Calculated properties

Q: What does rev-vdW-DF2 give for CCCHCO/Ru(10-11)?
A: The shortest C-Ru distance (adsorbate C, surface Ru) is 1.94 Å, the shortest O-Ru distance (adsorbate O, surface Ru) is 2.08 Å, the longest intra-adsorbate C-C bond length is 1.44 Å, the d(C–H) in the adsorbate is 1.10 Å and the d(C–O) in the adsorbate is 1.30 Å.

Q: What does rev-vdW-DF2 give for Ru(EtCp)2 adsorbed on Ru/Si-terminated CsCl-type RuSi(110)?
A: The shortest C-Ru distance (adsorbate C, surface Ru) is 2.52 Å, the longest intra-adsorbate C-C bond length is 1.53 Å and the maximum Ru–C bond distance in the adsorbate is 2.21 Å.

Task: estimate the rev-vdW-DF2 result for CF3 on an initially clean (110) surface of RuAl (associative (non-dissociative) adsorption at 1.00 nm⁻²) (remark: at best metastable, as a reacted form is lower in r2SCAN+rVV10).
Answer: shortest adsorbate–surface C–Ru distance 2.10 Å